MgGa2TeO6 (C2/c) | r2SCAN | highest infrared-active longitudinal optical mode frequency 792 1/cm
InAlP2Se8 (P222) | r2SCAN and r2SCAN+rVV10 | highest infrared-active longitudinal optical mode frequency 481 1/cm